Computed values

crystal	symmetry	case	theory	remark	result
Y2GeMoO8	I-4	-	CHGNet 0.3.0+D3(BJ) (machine-learned potential)	-	frequency of the lowest Γ-point optical mode (negative values denote imaginary frequencies) -74.80 cm^-1
BaSiTeO6	P-6c2	-	SevenNet-l3i5 (machine-learned potential)	-	frequency of the lowest Γ-point optical mode (negative values denote imaginary frequencies) 57.26 cm^-1
MgCdZn$_{2}$O$_{4}$	I$\bar{4}$2m, #121	-	PET-MAD-S 1.6+D3(BJ) (machine-learned potential)	-	frequency of the lowest Γ-point optical mode (negative values denote imaginary frequencies) 115.9 cm^-1; average lattice thermal conductivity at 300 K 16.22 W/(m K); κ$_{ph}$(300 K) perpendicular to the c axis 17.43 W/(m K); lattice thermal conductivity κ$_{L}$ along c at 300 K 13.79 W/(m K); average lattice thermal conductivity of the isotopically pure crystal at 300 K 17.09 W/(m K)
RuAl$_{7}$	P$\bar{1}$, #2	-	PET-OMAD-S (machine-learned potential)	-	frequency of the lowest Γ-point optical mode (negative values denote imaginary frequencies) 106.4 cm^-1
GeV$_{2}$C$_{2}$Sn	P3m1, #156	on the lattice of GeSi2C2Sn	r2SCAN	doubtful: the cells may be in different spin or electronic states, so their differences needn't come from the stated change	frequency of the lowest Γ-point optical mode (negative values denote imaginary frequencies) 57.96 cm^-1
NaGaP$_{2}$Se$_{3}$S$_{3}$	P1, #1	-	rVV10	-	frequency of the lowest Γ-point optical mode (negative values denote imaginary frequencies) 45.06 cm^-1
BiI6InRb2	R3	under 2 GPa pressure	PET-OMAD-S (machine-learned potential)	doubtful	frequency of the lowest Γ-point optical mode (negative values denote imaginary frequencies) 12.67 cm^-1
Hf$_{2}$S (dihafnium sulfide)	P6$_{3}$/mmc, #194	-	HSE06	-	frequency of the lowest Γ-point optical mode (negative values denote imaginary frequencies) 81.29 cm^-1